Computed values

We ran HSE06 ΔSCF on r2SCAN geometries on the vacancy–hydrogen complex (V_{O}–H_{i}) in rutile SnO2 [P42/mnm] (charge +1, atom: Sn with 5 O at 2.03 to 2.06 Å and 1 H at 2.12 Å, 2.1 Å from the defect) (remark: such values missed their lab check, which had only other elements; the H fills the vacancy) and found that its Sn 3d binding energy shift with respect to the pristine bulk is 0.62 eV.
We ran r2SCAN ΔSCF on the tin–vacancy complex (SnGa–VGa) in cubic GaAs (charge -2, atom: Sn with 4 As at 2.59 to 2.63 Å, part of the defect) (remark: such values missed their lab check, which had only other elements; one k-point can split like atoms by about 0.3 eV) and found that its Sn 3d core-level shift with respect to Sn_Ga in the +1 charge state is -0.85 eV, its Sn 3d BE shift due to initial-state effects, relative to the Sn-on-Ga defect at q = +1 is -0.83 eV and its final-state component of the Sn 3d CLS (vs. Sn_Ga with q = +1) is -0.02 eV.